Formula & Symmetry & System & Functional & Remark & Result & expt. \\
\hline
Pd$_{13}$Ge$_{2}$ & P$\bar{1}$, #2 & - & r2SCAN & - & intermediate-to-maximum principal plasma frequency ratio 0.95; solar absorptivity of a planar surface 33 %; light transmittance τ$_{v}$ of a layer of thickness 10 nm under daylight illumination 26 %; localised surface plasmon Q factor (−ε$_{1}$/ε$_{2}$) for 532 nm light 0.49; R at 532 nm 60 %; polarization contrast in reflectance at 532 nm 4 points & - \\
LiZr$_{2}$Rh$_{3}$ & P4/mmm, #123 & spin-orbit: if heavy & phonons alone in r2SCAN, at 300 K & - & intrinsic (phonon-limited) resistivity ρ$_{e}$-ph at room temperature (r²SCAN plus SOC correction, if any) 14.12 micro-ohm cm; conduction-electron mean free path at room temperature calculated with r2SCAN plus any correction for spin-orbit interaction 16.7 nm & - \\
CaV$_{4}$S$_{8}$ & F$\bar{4}$3m, #216 & - & r2SCAN & - & magnetization M 0.46 Bohr magnetons per atom & - \\
Hf$_{3}$SnC & Cmcm, #63 & - & r2SCAN & - & heat of formation -0.72 eV per atom & - \\
Al$_{6}$Ge$_{5}$ & R$\bar{3}$c, #167 & - & r2SCAN & - & lattice contribution to the thermal conductivity along a at room temperature (Boltzmann transport, r2SCAN functional) 6.21 W/m-K; κ$_{ph}$(300 K) parallel to b from the Peierls–Boltzmann equation at the r²SCAN level 6.21 W/m-K; κ$_{ph}$ ∥ c (300 K, BTE, r2SCAN) 7.02 W/m-K; Λ$_{50}$ at room temperature (phonon BTE, r2SCAN) 204.7 nm; direction-averaged phonon thermal conductivity of the isotopically pure crystal at room temperature from the Boltzmann transport equation with r2SCAN 6.58 W/m-K; Γ$_{4ph}$/Γ$_{total}$ of heat-carrying phonons (r2SCAN, 300 K) 8.67 % & - \\
Sr$_{2}$PrInTe$_{5}$ & Cmc2$_{1}$, #36 & carriers: both & HSE06 & - & heavier-carrier mean m* from HSE06 1.112 m_e & - \\
kesterite Cu$_{2}$MgSnSe$_{4}$ & - & - & Boltzmann equation in r2SCAN+rVV10 & - & ratio of maximum to minimum directional lattice thermal conductivity at room temperature from the Boltzmann transport equation with the r2SCAN functional 1.02; lowest principal lattice thermal conductivity at room temperature from the phonon Boltzmann equation with r2SCAN force constants 4.62 W/m-K; average frequency-normalised phonon broadening at room temperature from r2SCAN including dispersion interactions 2.4 %; average lattice thermal conductivity at room temperature from the Boltzmann transport equation with r2SCAN 4.65 W/m-K & - \\
HfGeTe$_{3}$ & Pnma, #62 & - & r2SCAN+rVV10 & - & shear modulus of elasticity 14 GPa; elastic modulus 36 GPa & - \\
Cu$_{2}$SnSe$_{2}$S & Cmc2$_{1}$, #36 & - & HSE06 & - & theoretical smallest valence-to-conduction band separation at the same k-point 0.43 eV & - \\
MgAl$_{2}$GeN$_{4}$ & Pmn2$_{1}$, #31 & temperature: 300 & HSE06 & - & HSE06 lattice thermal conductivity κ$_{lat}$ in the c direction at room temperature from the phonon Boltzmann equation 90.26 W/m-K & - \\
KLiZnO$_{2}$ & C2/m, #12 & - & HSE06 & - & volume 12.9 Å³ per atom & - \\
HfZr2Sb4 & I-42d & - & r2SCAN+rVV10 & - & crystal density 8.52 g/cm^3; decomposition energy ΔE$_{d}$ (compound minus competing phases) 173 meV per atom; cohesive energy E$_{c}$ 4.80 eV per atom; electronic density of states at the Fermi level N(E$_{F}$) 0.19 per eV per atom & - \\
Al$_{2}$SiTe(0001) slab & P$\bar{3}$m1, #164 & - & r2SCAN+rVV10 & - & IP 4.08 eV & - \\
Bi$_{3}$AsSe$_{2}$ & C2/c, #15 & wavelength: 555, thickness: 200 & PBEsol & - & lowest principal plasma energy 5.30 eV; intermediate-to-maximum principal plasma frequency ratio 0.70; R at 555 nm 80 %; localised surface plasmon Q factor (−ε$_{1}$/ε$_{2}$) for 555 nm light 1.24; L* colour parameter 91.7; red–green coordinate a* 0.00 & - \\
AuBr2 & C2/m & - & r2SCAN+rVV10 & - & heat of formation -0.11 eV per atom & - \\
CdGa$_{4}$P$_{4}$S & R3m, #160 & - & r2SCAN+rVV10 & - & magnetization M 0.00 Bohr magnetons per atom & - \\
ZnBeTe$_{2}$ & P$\bar{4}$m2, #115 & gap: HSE06, wavelength: 589, thickness: 500 & r2SCAN with spin-orbit coupling, by independent particles and with the shift to HSE06's gap, where absorption reaches 1 per μm & by direct transitions alone, 0.66 eV above the indirect gap & absorption onset (α = 1 μm⁻¹) with SOC 2.89 eV & - \\
ZnSiAsP & Cc, #9 & - & HSE06 with spin-orbit coupling where it matters, at 300 K & - & valence-band DOS effective mass m$_{d}$* from HSE06 0.38 m_e & - \\
In2SbAs & I-42d & - & r2SCAN+rVV10 & - & shear modulus of elasticity 25 GPa; elastic modulus 65 GPa & - \\
Ba$_{7}$Bi$_{3}$O$_{2}$ & I4/mmm, #139 & - & rev-vdW-DF2 & - & volume 34.8 Å³ per atom & - \\
SrCoGe$_{3}$ & I4mm, #107 & compare: mixture & LDA & - & LDA equilibrium volume 17.79 Å³ per atom; LDA formation energy -0.514 eV per atom & - \\
Hf3AlB8 & P6/mmm & - & r2SCAN & - & shear modulus of elasticity 166.3 GPa; elastic modulus 403 GPa & - \\
wurtzite LiBr & P6$_{3}$mc, #186 & - & HSE06 & - & theoretical smallest valence-to-conduction band separation at the same k-point 6.13 eV; crystal density 2.86 g/cm^3; decomposition energy ΔE$_{d}$ (compound minus competing phases) -908 meV per atom & LiBr (NaCl structure, Fm-3m): band gap 7.6 eV, density 3.464 g/cm³ \\
stannite-type CuZn$_{2}$InS$_{4}$ & - & temperature: 300 & HSE06 & - & HSE06 lattice thermal conductivity κ$_{lat}$ in the c direction at room temperature from the phonon Boltzmann equation 13.63 W/m-K & - \\
chalcopyrite AgGaSe$_{2}$ & - & - & r2SCAN & - & crystal density 5.60 g/cm^3; decomposition energy ΔE$_{d}$ (compound minus competing phases) -40 meV per atom; cohesive energy E$_{c}$ 3.23 eV per atom & density 5.84 g/cm³ (chalcopyrite, X-ray), cohesive energy 3.651 eV per atom (mass spectrometry) \\
Zr8O3N & C2/m & - & Boltzmann equation in r2SCAN & - & fractional contribution of intermode tunnelling to κ$_{ph}$ at room temperature from the phonon Boltzmann equation in r2SCAN 1.65 %; mean relative spectral width of the phonon modes at room temperature from Boltzmann transport theory at the r²SCAN level 0.93 % & - \\
YMoO$_{3}$ & Pnma, #62 & - & r2SCAN+U+rVV10 & without LO-TO splitting & highest phonon wavenumber at q = 0 (without LO–TO splitting) 681 1/cm & - \\
SnVO(PO$_{4}$) & P$\bar{1}$, #2 & - & r2SCAN+U & - & r2SCAN+U BTE phonon MFP at 50% thermal conductivity accumulation at room temperature 10.6 nm; Γ$_{4ph}$/Γ$_{total}$ of heat-carrying phonons at room temperature (r2SCAN+U, BTE) 14.7 % & - \\
CuNiV$_{4}$O$_{12}$ & P$\bar{1}$, #2 & temperature: 600 & r2SCAN+U & without scattering by spins & phonon thermal conductivity κ$_{ph}$ in the direction where it is highest, from the Boltzmann equation with r2SCAN+U at 600 K 3.54 W/m-K; r2SCAN+U BTE mean phonon thermal conductivity at 600 K neglecting phonon-isotope scattering 2.58 W/m-K; r2SCAN+U phonon thermal conductivity in the a direction at 600 K from Boltzmann transport theory 2.36 W/m-K; lattice thermal conductivity along the b axis at 600 K (BTE, r2SCAN+U) 3.52 W/m-K; c-axis lattice thermal conductivity at 600 K from the Boltzmann transport equation with r2SCAN+U 2.21 W/m-K & - \\
Pd$_{4}$Te(010) slab & Fdd2, #43 & - & r2SCAN & - & γ$_{surf}$ 0.88 J/m2 & - \\
CaAl$_{2}$Si$_{6}$O$_{16}$ & P1, #1 & - & r2SCAN, quasi-harmonic to first order & - & mean linear thermal expansion coefficient at room temperature from r2SCAN 7.33 10⁻⁶/K; r2SCAN average linear TEC in the range 300–1000 K 9.5 10⁻⁶/K; r2SCAN Grüneisen parameter γ at room temperature 0.25; isochoric temperature derivative of pressure at room temperature from r2SCAN 0.45 MPa/K & - \\
CdSnGeAsP(011) slab & P1, #1 & - & r2SCAN & - & γ$_{surf}$ 0.69 J/m2 & - \\